First-principles data

Formula	Symmetry	Case	Functional	Remark	Result
amorphous mixed oxide of indium, gallium and zinc in the atomic proportions 1:4:1	-	In atom (neighbours O at 2.09, 2.15, 2.16 and 2.25 Å; H at 1.83 Å; nearest metal Ga at 3.21 Å; 1.83 Å from the defect) at interstitial H (charge -1; as H on metal; nearest metals In at 1.8 Å, In at 3.0 Å, Ga at 3.1 Å, Ga at 3.2 Å and Ga at 3.2 Å)	LAK ΔSCF on r2SCAN geometries	not checked against measurements; a learned potential made the glass; usually not the lowest form at this charge; includes a lasting rearrangement of the glass; without the cell's charged background, about 0.2 eV higher per unit of positive charge	ΔBE(In 3d) relative to the In mean in the defect-free film -0.27 eV
non-crystalline In-Zn oxide of metal composition In:Zn = 1:2	-	In atom (with a share of the trapped electrons; neighbours O at 2.16, 2.21, 2.24 and 2.25 Å; nearest metal Zn at 2.88 Å; 3.12 Å from the defect) at interstitial H (charge -1; as a hydroxyl; nearest metals Zn at 2.4 Å, Zn at 2.4 Å, In at 2.6 Å, In at 2.7 Å and Zn at 2.7 Å)	LAK ΔSCF on r2SCAN geometries	not checked against measurements; a learned potential made the glass; it may ionize in a larger cell; metals trap two of the electrons, and in HSE06 such forms are almost never as stable as charge +1; includes a lasting rearrangement of the glass; without the cell's charged background, about 0.2 eV higher per unit of positive charge	ΔBE(In 3d) relative to the In mean in the defect-free film -0.87 eV
non-crystalline In-Zn oxide of metal composition In:Zn = 2:1	-	In atom (neighbours O at 2.06, 2.09, 2.09, 2.09 and 2.28 Å; nearest metal In at 3.25 Å; 2.26 Å from the defect) at an O vacancy (charge +2; the missing O was bonded to 3 In and 1 Zn; nearest metals In at 2.3 Å, In at 2.3 Å, In at 2.6 Å, Zn at 2.7 Å and In at 3.3 Å)	HSE06 ΔSCF on r2SCAN geometries	not checked against measurements; a learned potential made the glass; includes a lasting rearrangement of the glass; without the cell's charged background, about 0.2 eV higher per unit of positive charge	ΔBE(In 3d) relative to the In mean in the defect-free film 0.13 eV
non-crystalline In-Ga oxide of metal composition In:Ga = 3:1	-	In atom (with a share of the trapped electrons; neighbours O at 2.19, 2.24, 2.27, 2.58 and 2.64 Å; nearest metal In at 3.08 Å; 1.48 Å from the defect) at an O vacancy (charge 0; the missing O was bonded to 3 In and 1 Ga; nearest metals In at 1.5 Å, In at 2.4 Å, Ga at 2.5 Å, In at 2.6 Å and In at 2.8 Å)	r2SCAN ΔSCF	not checked against measurements; a learned potential made the glass; it may ionize in a larger cell; includes a lasting rearrangement of the glass	ΔBE(In 3d) relative to the In mean in the defect-free film -0.60 eV
a-HfO2 on a-InGa3Zn2O8	-	In atom (bonded to 6 O at 2.09 to 2.41 Å; 3.0 Å from the defect's centre; 2.0 Å into the amorphous InGa3Zn2O8 from the interface) at a Ga vacancy with added H (charge -2; 3.0 Å into the amorphous InGa3Zn2O8 from the interface) in a stack	r2SCAN ΔSCF on HSE06 geometries	atoms' shifts narrowly missed their lab check; one small model of the interface; includes a wider rearrangement of the stack; an unsure alignment	ΔBE(In 3d) vs. the interior mean of defect-free amorphous InGa3Zn2O8 -0.40 eV
amorphous mixed oxide of indium, gallium and zinc in the atomic proportions 5:1:6	-	In atom (with a share of the trapped electrons; neighbours O at 2.06, 2.13, 2.25 and 2.27 Å; nearest metal Zn at 3.18 Å; 1.96 Å from the defect) at an O vacancy with one H 3.2 Å away (charge -1; as H on metal; the missing O was bonded to 1 In, 1 Ga and 1 Zn; the metals nearest to the vacant site are In at 1.7 Å, In at 2.0 Å, In at 2.3 Å, Zn at 2.3 Å and Zn at 3.7 Å)	LAK ΔSCF on r2SCAN geometries	not checked against measurements; a learned potential made the glass; the structure isn't a minimum in HSE06; metals trap two of the electrons, and in HSE06 such forms are almost never as stable as charge +1; without the cell's charged background, about 0.2 eV higher per unit of positive charge	ΔBE(In 3d) relative to the In mean in the defect-free film -0.40 eV
amorphous In-Ga-Zn oxide (In:Ga:Zn = 4:1:1)	-	In atom (with a share of the trapped electrons; neighbours O at 2.08, 2.10, 2.12 and 2.22 Å; nearest metal In at 2.99 Å; 1.99 Å from the defect) at an O vacancy with one H 2.5 Å away (charge -1; as H on metal; the missing O was bonded to 4 In; the metals nearest to the vacant site are In at 1.9 Å, In at 2.0 Å, In at 2.0 Å, In at 2.4 Å and In at 3.7 Å)	r2SCAN ΔSCF	not checked against measurements; a learned potential made the glass; the structure isn't a minimum in HSE06; it may ionize in a larger cell; metals trap two of the electrons, and in HSE06 such forms are almost never as stable as charge +1; includes a lasting rearrangement of the glass; without the cell's charged background, about 0.2 eV higher per unit of positive charge	ΔBE(In 3d) relative to the In mean in the defect-free film -0.45 eV
zinc-blende ZnSe	F-43m	complex of a lithium-for-zinc substitution and an indium-for-zinc substitution, charge 0, atom: In with 4 Se at 2.55 to 2.60 Å, part of the defect	r2SCAN ΔSCF	such values missed their lab check, which had only other elements	In 3d core-level binding energy shift relative to substitutional In on the Zn site in charge state +1 -0.37 eV; In 3d BE shift due to initial-state effects, relative to the In-on-Zn defect at q = +1 -0.38 eV; final-state component of the In 3d CLS (vs. In_Zn with q = +1) 0.01 eV
amorphous In-Ga-Zn oxide (In:Ga:Zn = 1:3:2)	-	In atom (with a share of the trapped electrons; neighbours O at 2.12, 2.14, 2.21 and 2.33 Å; nearest metal In at 2.91 Å; 1.77 Å from the defect) at an O vacancy (charge 0; the missing O was bonded to 2 In and 1 Ga; nearest metals In at 1.3 Å, In at 1.8 Å, Ga at 2.9 Å, Zn at 3.3 Å and Zn at 3.5 Å)	r2SCAN ΔSCF	not checked against measurements; a learned potential made the glass	ΔBE(In 3d) relative to the In mean in the defect-free film -0.24 eV
model 2 of the amorphous SiO2/amorphous InGaZnO4 heterostructure	-	In atom (bonded to 4 O at 2.10 to 2.12 Å and 1 N at 2.13 Å; bonded to the added N; 0.1 Å into the amorphous InGaZnO4 from the interface) at an O vacancy with added N (charge -1; 1.7 Å into the amorphous SiO2 from the interface) in a stack	HSE06 ΔSCF	atoms' shifts narrowly missed their lab check; one small model of the interface	ΔBE(In 3d) vs. the interior mean of defect-free amorphous InGaZnO4 -0.23 eV
a-Al2O3 on a-InGaZnO4	-	In atom (bonded to 5 O at 2.07 to 2.37 Å and 1 N at 2.29 Å; bonded to the added N; 0.5 Å into the amorphous Al2O3 from the interface) at an O vacancy with added N (charge +5; 1.8 Å into the amorphous Al2O3 from the interface) in a stack	HSE06 ΔSCF	atoms' shifts narrowly missed their lab check; one small model of the interface; includes a wider rearrangement of the stack; an unsure alignment; atoms move off their sites	In 3d core-level shift relative to the same atom in the defect-free structure 1.29 eV
non-crystalline In-Ga oxide of metal composition In:Ga = 1:1	-	In atom (with a share of the trapped electrons; neighbours O at 2.11, 2.19 and 2.24 Å; nearest metal Ga at 2.62 Å; 1.77 Å from the defect) at an O vacancy holding one H (charge -1; as H on metal; the missing O was bonded to 2 In and 1 Ga; nearest metals Ga at 1.5 Å, In at 1.8 Å, In at 2.3 Å, Ga at 3.0 Å and Ga at 3.3 Å)	HSE06 ΔSCF on r2SCAN geometries	not checked against measurements; a learned potential made the glass; it may ionize in a larger cell; metals trap two of the electrons, and in HSE06 such forms are almost never as stable as charge +1; without the cell's charged background, about 0.2 eV higher per unit of positive charge	ΔBE(In 3d) relative to the In mean in the defect-free film -0.38 eV
a-InGaZnO4	-	In atom (neighbours O at 2.15, 2.17, 2.19, 2.40 and 2.59 Å; H at 1.71 Å; nearest metal Zn at 3.00 Å; 1.71 Å from the defect) at an O vacancy holding one H (charge -1; as H on metal; the missing O was bonded to 1 In and 2 Ga; nearest metals Ga at 1.7 Å, Ga at 1.8 Å, In at 2.4 Å, Zn at 2.8 Å and Zn at 3.2 Å)	LAK ΔSCF on r2SCAN geometries	not checked against measurements; a learned potential made the glass; metals trap two of the electrons, and in HSE06 such forms are almost never as stable as charge +1; without the cell's charged background, about 0.2 eV higher per unit of positive charge	ΔBE(In 3d) relative to the In mean in the defect-free film -0.22 eV
amorphous In-Ga oxide (In:Ga = 1:2)	-	In atom (with a share of the trapped electrons; neighbours O at 2.12, 2.15, 2.22 and 2.25 Å; nearest metal Ga at 2.64 Å; 3.7 Å from the defect) at interstitial H (charge -1; as a hydroxyl; nearest metals Ga at 2.4 Å, Ga at 2.5 Å, Ga at 2.8 Å, In at 2.9 Å and In at 3.2 Å)	LAK ΔSCF on r2SCAN geometries	not checked against measurements; a learned potential made the glass; metals trap two of the electrons, and in HSE06 such forms are almost never as stable as charge +1; includes a lasting rearrangement of the glass; without the cell's charged background, about 0.2 eV higher per unit of positive charge	ΔBE(In 3d) relative to the In mean in the defect-free film -0.46 eV
amorphous mixed oxide of indium, gallium and zinc in the atomic proportions 1:1:4	-	In atom (neighbours O at 2.06, 2.15, 2.23, 2.23 and 2.39 Å; H at 1.83 Å; nearest metal Zn at 3.03 Å; 1.83 Å from the defect) at interstitial H (charge -1; as H on metal; nearest metals In at 1.8 Å, In at 2.1 Å, Zn at 2.2 Å, Zn at 2.4 Å and Zn at 3.2 Å)	HSE06 ΔSCF on r2SCAN geometries	not checked against measurements; a learned potential made the glass; usually not the lowest form at this charge; without the cell's charged background, about 0.2 eV higher per unit of positive charge	ΔBE(In 3d) relative to the In mean in the defect-free film -0.28 eV
non-crystalline In-Zn oxide of metal composition In:Zn = 5:1	-	metal with a share of the trapped electrons at an O vacancy (charge 0)	r2SCAN ΔSCF	not checked against measurements; a learned potential made the glass; most sites may ionize in a larger cell; some sites aren't minima in HSE06; some sites include a lasting rearrangement of the glass	mean In 3d binding energy of the 7 sites bound to 5 O minus that of all In atoms in the defect-free film -0.30 eV
non-crystalline In-Zn oxide of metal composition In:Zn = 1:1	-	In atom (neighbours O at 2.09, 2.13, 2.13, 2.17 and 2.24 Å; nearest metal Zn at 2.89 Å), pristine, quenched model 7	HSE06 ΔSCF on r2SCAN geometries	not checked against measurements; a learned potential made the glass	ΔBE(In 3d) relative to the In mean in the defect-free film -0.27 eV
amorphous mixed oxide of indium, gallium and zinc in the atomic proportions 1:2:1	-	In atom (with a share of the trapped electrons; neighbours O at 2.14, 2.22, 2.27, 2.42 and 2.45 Å; nearest metal Zn at 3.02 Å; 3.4 Å from the defect) at an O vacancy holding one H (charge -1; as H on metal; the missing O was bonded to 2 In, 1 Ga and 1 Zn; nearest metals Zn at 1.9 Å, In at 2.3 Å, In at 2.3 Å, Ga at 2.5 Å and In at 3.4 Å)	HSE06 ΔSCF on r2SCAN geometries	not checked against measurements; a learned potential made the glass; it may ionize in a larger cell; metals trap two of the electrons, and in HSE06 such forms are almost never as stable as charge +1; without the cell's charged background, about 0.2 eV higher per unit of positive charge	ΔBE(In 3d) relative to the In mean in the defect-free film -0.98 eV
amorphous In-Ga-Zn oxide (In:Ga:Zn = 2:3:1)	-	In atom (neighbours O at 2.04, 2.13, 2.18, 2.20, 2.33 and 2.63 Å; nearest metal Ga at 3.21 Å), defect-free, quenched sample 4	r2SCAN ΔSCF	not checked against measurements; a learned potential made the glass	ΔBE(In 3d) relative to the In mean in the defect-free film 0.09 eV
non-crystalline In-Ga oxide of metal composition In:Ga = 2:1	-	In atom (with a share of the trapped electrons; neighbours O at 2.09, 2.23, 2.31 and 2.49 Å; nearest metal Ga at 3.34 Å; 3.39 Å from the defect) at interstitial H (charge -1; as a hydroxyl; nearest metals Ga at 2.6 Å, In at 2.7 Å, In at 2.7 Å, In at 2.8 Å and Ga at 3.0 Å)	r2SCAN ΔSCF	not checked against measurements; a learned potential made the glass; it may ionize in a larger cell; metals trap two of the electrons, and in HSE06 such forms are almost never as stable as charge +1; without the cell's charged background, about 0.2 eV higher per unit of positive charge	ΔBE(In 3d) relative to the In mean in the defect-free film -1.06 eV
amorphous In-Zn oxide (In:Zn = 1:3)	-	In atom (neighbours O at 2.14, 2.16, 2.19, 2.26, 2.32 and 2.37 Å; nearest metal Zn at 3.03 Å; 2.49 Å from the defect) at interstitial H (charge +1; as a hydroxyl; nearest metals Zn at 2.3 Å, In at 2.5 Å, In at 2.5 Å, In at 2.7 Å and In at 2.8 Å)	LAK ΔSCF on r2SCAN geometries	not checked against measurements; a learned potential made the glass; without the cell's charged background, about 0.2 eV higher per unit of positive charge	ΔBE(In 3d) relative to the In mean in the defect-free film 0.43 eV
amorphous mixed oxide of indium, gallium and zinc in the atomic proportions 4:2:3	-	In atom (with a share of the trapped electrons; neighbours O at 2.13, 2.18, 2.36, 2.38 and 2.58 Å; nearest metal In at 2.84 Å; 1.78 Å from the defect) at an O vacancy holding one H (charge -1; as H on metal; the missing O was bonded to 2 In and 1 Ga; nearest metals In at 1.8 Å, In at 1.8 Å, Ga at 2.1 Å, In at 3.1 Å and Ga at 3.2 Å)	HSE06 ΔSCF on r2SCAN geometries	not checked against measurements; a learned potential made the glass; it may ionize in a larger cell; metals trap two of the electrons, and in HSE06 such forms are almost never as stable as charge +1; without the cell's charged background, about 0.2 eV higher per unit of positive charge	ΔBE(In 3d) relative to the In mean in the defect-free film -0.45 eV
non-crystalline In-Zn oxide of metal composition In:Zn = 1:5	-	In atom (with a share of the trapped electrons; neighbours O at 2.13, 2.17 and 2.35 Å; nearest metal Zn at 2.64 Å; 2.64 Å from the defect) at interstitial H (charge -1; as a hydroxyl; nearest metals Zn at 2.2 Å, Zn at 2.3 Å, Zn at 2.4 Å, Zn at 2.4 Å and Zn at 2.5 Å)	HSE06 ΔSCF on r2SCAN geometries	not checked against measurements; a learned potential made the glass; metals trap two of the electrons, and in HSE06 such forms are almost never as stable as charge +1; includes a lasting rearrangement of the glass; without the cell's charged background, about 0.2 eV higher per unit of positive charge	ΔBE(In 3d) relative to the In mean in the defect-free film 0.11 eV
amorphous In-Ga-Zn oxide (In:Ga:Zn = 10:1:1)	-	In atom (with a share of the trapped electrons; neighbours O at 2.06, 2.21, 2.22, 2.24 and 2.29 Å; nearest metal In at 3.03 Å; 2.75 Å from the defect) at interstitial H (charge -1; as a hydroxyl; nearest metals Zn at 2.5 Å, In at 2.6 Å, In at 2.8 Å, In at 2.9 Å and In at 3.3 Å)	HSE06 ΔSCF on r2SCAN geometries	not checked against measurements; a learned potential made the glass; it may ionize in a larger cell; metals trap two of the electrons, and in HSE06 such forms are almost never as stable as charge +1; without the cell's charged background, about 0.2 eV higher per unit of positive charge	ΔBE(In 3d) relative to the In mean in the defect-free film -0.44 eV